Computed values

r2SCAN+U run on NiIn3O6 (space group Ibca) finished: formation energy per atom = -1.63 eV/atom
r2SCAN+rVV10 run on Y2GeTe4 (space group C2) finished: calculated smallest direct gap = 0.99 eV
r2SCAN run on bismuth(III) oxide (space group R-3m) finished: calculated bandgap energy = 0.81 eV; vs experiment: Bi2O3 (α, monoclinic, P21/c): band gap 2.8 eV
r2SCAN run on Ti2NbAl2 (space group Pnma) finished: maximum magnetic moment on an individual atom = 0.42 μB, magnetisation μ_0M = 0.00 T, magnitude of the spin polarization at the Fermi level = 0.00 %, energy gain of the FM state over the most stable alternative spin configuration = -8 meV per magnetic atom
r2SCAN+rVV10 run on ZrSnSiO6 (space group Imma) finished: cell volume per atom = 11.2 A^3/atom
r2SCAN run on SrCaMoTe4 (space group Pnma) finished: maximum magnetic moment on an individual atom = 1.42 μB, magnetisation μ_0M = 0.00 T, energy gain of the FM state over the most stable alternative spin configuration = -9 meV per magnetic atom
r2SCAN run on TbInSiO5 (space group C2/c) finished: cell volume per atom = 12.3 A^3/atom
r2SCAN run on Ag2SiO5 (space group P4/mmm) finished: magnetic moment = 0.22 Bohr magnetons per atom
r2SCAN+U run on zinc germanate (space group I-42d) finished: calculated density = 5.27 g/cm³; vs experiment: Zn2GeO4 (hexagonal, R-3): density 4.82 g/cm³
r2SCAN+rVV10 run on thallium gallium diselenide (space group C2/c) finished: calculated bandgap energy = 1.51 eV; vs experiment: TlGaSe2 (monoclinic, C2/c): band gap 1.95 eV (indirect)
r2SCAN run on NaSbN2 (space group I-42d), (102) surface finished: surface energy γ = 1.59 J/m2
r2SCAN+rVV10 run on Sc2O2Te (space group P6_3/mmc), (10-10) surface plane finished: surface energy γ = 0.65 J/m2
HSE06 run on Ca4MgCdNiS7 (space group R3m) finished: calculated bandgap energy = 2.62 eV
r2SCAN+U run on MnV4O5 (space group Cmcm) finished: formation energy per atom = -2.08 eV/atom
r2SCAN run on Ca4HfAs4 (space group C2/c) finished: calculated density = 4.94 g/cm³, formation energy with respect to competing phases = 19 meV atom⁻¹, cohesive energy of the solid = 4.26 eV/atom
r2SCAN run on ScSiO3 (space group P-31m) finished: calculated density = 3.10 g/cm³, formation energy with respect to competing phases = 165 meV atom⁻¹, cohesive energy of the solid = 6.60 eV/atom
r2SCAN+U run on Ba3Ni2O5 (space group C2) finished: calculated density = 6.06 g/cm³, formation energy with respect to competing phases = 80 meV atom⁻¹
r2SCAN run on B1 lanthanum arsenide finished: calculated density = 5.96 g/cm³, formation energy with respect to competing phases = -270 meV atom⁻¹, cohesive energy of the solid = 5.24 eV/atom; vs experiment: cohesive energy 1039 kJ/mol (heats of formation)
r2SCAN run on CrZr4O8 (space group P21212) finished: formation energy with respect to competing phases = 109 meV atom⁻¹, DOS at E_F = 0.07 per eV per atom
r2SCAN run on ZnHfO3 (space group R-3) finished: formation energy per atom = -2.82 eV/atom
r2SCAN run on Sc3N (space group R-3m) finished: maximum magnetic moment on an individual atom = 0.48 μB, magnetisation μ_0M = 0.00 T, magnitude of the spin polarization at the Fermi level = 0.00 %, energy gain of the FM state over the most stable alternative spin configuration = -32 meV per magnetic atom
r2SCAN run on MnPdGa (space group I4mm) finished: formation energy per atom = -0.44 eV/atom
r2SCAN run on KLiMn5Cu2As5 (space group P-4m2) finished: bulk modulus K = 43 GPa
r2SCAN+U run on NiGaO3 (space group P-1) finished: maximum magnetic moment on an individual atom = 1.68 μB, magnetisation μ_0M = 0.00 T, energy gain of the FM state over the most stable alternative spin configuration = -3 meV per magnetic atom
r2SCAN run on La4BiO4I (space group Cmmm) finished: cell volume per atom = 23.1 A^3/atom
r2SCAN+rVV10 run on TaNb2Se5 (space group P6_3/mmc) finished: cell volume per atom = 21.1 A^3/atom
r2SCAN run on Ga3Ge2 (space group C2/m) finished: calculated density = 5.64 g/cm³, formation energy with respect to competing phases = 34 meV atom⁻¹, cohesive energy of the solid = 3.22 eV/atom, DOS at E_F = 0.19 per eV per atom
r2SCAN+U run on Li22Co11O20F4 (space group C2) finished: bulk modulus K = 106 GPa
r2SCAN run on barium cobaltite (space group Pm-3m) finished: formation energy per atom = -1.86 eV/atom
r2SCAN run on BeSc2SiO6 (space group P2_1/c), (110) surface plane finished: E_vac − E_VBM = 6.52 eV
r2SCAN run on Nb4BeSi (space group P4/mcc) finished: bulk modulus K = 188 GPa
r2SCAN run on LaSc2Ge3 (space group Pnma) finished: magnetic moment = 0.00 Bohr magnetons per atom